First-principles data

r²SCAN ΔSCF on r²SCAN+rVV10 geometries run on OH/H-terminated Si(100)-(2×1) (one of each per dimer, all OH on the same side of the dimer row), N atom (in a molecule with no bond to the surface; bonded to H and 2 C; accepting an H bond from O, donating an H bond to O) of intact adsorbed HNMe2, adsorbed at a surface density of 0.85 × 10¹⁴ per cm² (remark: not checked against measurements; the surface is metastable, as it has a lower form) finished: core-level N 1s binding-energy shift relative to N bonded to H and 2 C in gaseous HNMe2 = -0.64 eV, initial-state part of the N 1s shift (relative to N bonded to H and 2 C in gaseous HNMe2) = 0.99 eV, final-state (screening) part of the N 1s shift (relative to N bonded to H and 2 C in gaseous HNMe2) = -1.63 eV
HSE06 on r²SCAN+rVV10 geometries run on Sr/Ge co-doped zinc-blende AlN (25% Sr and 25% Ge, as fractions of cation sites), no applied stress, one SQS realization with cell contents Al24Sr12Ge12N48 (remark: not checked against measurements) finished: total energy difference with respect to the wurtzite phase = 128.9 meV per formula unit
rev-vdW-DF2 run on alpha-cristobalite SiO2 (101) surface carrying 4.9 × 10¹⁴ single silanols/cm², band of the antisymmetric Hf-Cl stretch of Cl bonded to Hf (one mode per cell) at the reacting site after the step Mg-O-H* + HfCl4 → Mg-O-HfCl3* + HCl (earlier: MgCp2 binds at O-H and loses Cp as CpH, then H2O replaces the grafted group's Cp with OH, releasing CpH), cell area 1.6 nm² (remark: not checked against measurements; the product may have lower forms; less sure, as it couples to atoms that were held) finished: integrated IR absorption intensity per cell, polarised along the surface normal = 38 km/mol
r²SCAN + T-matrix and Boltzmann transport run on ZnInGaO4 (R3m), Ce-for-In substitution, orientationally averaged, ordered configuration, +1 charge state, without scattering by free carriers (remark: this method missed its lab check on dopants that give free carriers; the defect's scattering is probably a little low; the real, disordered material conducts heat much less well) finished: lattice thermal conductivity κ_L (300 K, 1e17 defects/cm³) = 24.0 W m⁻¹ K⁻¹, k_L (300 K, defect conc. 1e18 cm⁻³) = 24.0 W m⁻¹ K⁻¹, κ_lat(300 K) at a defect concentration of 1×10¹⁹ cm⁻³ = 23.7 W m⁻¹ K⁻¹, κ_latt(300 K) at a defect concentration of 1×10²⁰ cm⁻³ = 22.1 W m⁻¹ K⁻¹, lattice thermal conductivity (LTC) with 1 × 10^21 defects/cm^3 at T = 300 K = 15.9 W m⁻¹ K⁻¹
optB86b-vdW on r²SCAN geometries run on IrAl (Pm-3m), W migration by the vacancy mechanism, on Al's site, paired with a vacancy of Al (remark: not checked against measurements; may not be converged with the cell's size) finished: impurity–vacancy binding energy (positive if attractive) = 0.40 eV
HSE06 on r²SCAN geometries run on amorphous ternary oxide containing gallium and zinc in a mole ratio of 5 to 1, Ga atom (bonded to 4 O; 3.79 Å from the defect) at interstitial H (charge -1; as H on metal; nearest metals Ga at 1.6 Å, Ga at 2.7 Å, Ga at 3.2 Å, Ga at 3.2 Å and Zn at 3.4 Å) (remark: such values missed their lab check; a learned potential made the glass; usually not the lowest form at this charge; includes a lasting rearrangement of the glass) finished: gallium-71 quadrupolar coupling C_Q = -24.0 MHz
r²SCAN molecular dynamics run on monolayer of MoS2 with S replaced by O at 0.7 per nm², recoil ejection of MoO from the surface, E_kick = 19.47 eV away from the surface along its normal, on MoO as a whole incl. bridging ligands, single run, 5 Mo-S and 2 O-Mo anchoring bonds, Mo 1.63 Å below the topmost atom, 1.40 nm² cell, 0 K finished: maximum displacement magnitude among slab atoms when the MoO has just cleared the surface = 2.32 angstrom
optB86b-vdW run on 2L In2S3 (α-In2Se3 type, fourfold sides outward, AbBcA BaCcB), ε_biaxial = +4%, registry given bottom first, anions in caps (remark: not checked against measurements) finished: valence band edge E_v relative to the vacuum above the top surface = -5.537 eV, conduction band edge with respect to the vacuum level above the slab = -5.077 eV